HLaO (F-43m), F_O, 1 in 8 by r²SCAN (remark: doubtful) -> net spin moment of the cell 0.354 μB, largest spin moment on one atom 0.013 μB
Ga7P6Sb (R3m), neutral V_Ga (site 6 of 7), 42-atom cell by LDA (remark: doubtful: the moment doesn't fit the electron count, so bands are partly filled on this k-mesh) -> net spin moment of the cell 0.781 μB, largest spin moment on one atom 0.136 μB
Ag3PSe4 (P-43n), neutral V_P, 32-atom cell by r²SCAN (remark: doubtful: the moment doesn't fit the electron count, so bands are partly filled on this k-mesh) -> net spin moment of the cell 2.447 μB, largest spin moment on one atom 0.336 μB
cesium gold hydride (Cs2AuH5) (I4mm), Ba_Cs, 1 in 8 by r2SCANh (remark: doubtful: a missing or small moment may come from starting with too little spin, or none) -> net spin moment of the cell 0.000 μB, largest spin moment on one atom 0.000 μB
H2MnPCO6 (C2/m), Pt_Mn, 1 in 4 by r2SCAN+rVV10 -> net spin moment of the cell 17 μB, largest spin moment on one atom 4.465 μB
2H-NbS2 (P63/mmc), V substituting for Nb, 1 in 8 by PBEsol (remark: doubtful) -> net spin moment of the cell 2.308 μB
cesium potassium cadmium phosphide (CsKCd2P2) (P-3m1), neutral V_P, 24-atom cell by HSE06 (remark: doubtful) -> net spin moment of the cell 0.500 μB, largest spin moment on one atom 0.036 μB
cesium palladium hydride (Cs3PdH5) (P4/mbm), neutral V_Cs (10-fold site), 36-atom cell by PBEsol (remark: doubtful) -> net spin moment of the cell 0.967 μB
Bi2O9Si3 (P6_3/m), Hg_Bi, 1 in 4 by MS0 -> net spin moment of the cell 0.999 μB, largest spin moment on one atom 0.158 μB
Ac2At2Sn, As_Sn in a sheet, 1 in 7 by PBEsol (remark: doubtful: the k-mesh, or the interpolation on it, may be too coarse) -> net spin moment of the cell 0.412 μB, largest spin moment on one atom 0.011 μB
indium gallium aluminum oxide (InGaAl2O6) (R-3), Ti_In, 1 in 4 by r2SCAN+rVV10 -> net spin moment of the cell 1 μB, largest spin moment on one atom 0.779 μB
Al4As6BIn (P3m1), Sn_As (site 4 of 6), 1 in 24 by HSE06 (remark: doubtful) -> net spin moment of the cell 0.000 μB, largest spin moment on one atom 0.001 μB
copper chromium gallium oxide (Cu2CrGaO4) (C2/m), Pb_Cu, 1 in 8 by PBEsol (remark: doubtful) -> net spin moment of the cell 0.001 μB, largest spin moment on one atom 2.404 μB
barium manganese sulfide (Ba3Mn2S6) (Fmmm), K_Ba (8-fold site), 1 in 9 by HSE06 -> net spin moment of the cell 23.8 μB, largest spin moment on one atom 3.892 μB
O2Si (Pnnm), Ga_Si, 1 in 16 by r2SCAN+D3(BJ)-ATM -> net spin moment of the cell 1 μB, largest spin moment on one atom 0.399 μB
potassium gold silver oxide (K2AuAgO4) (Amm2), neutral V_Au, 32-atom cell by PBEsol -> net spin moment of the cell 2.988 μB, largest spin moment on one atom 0.374 μB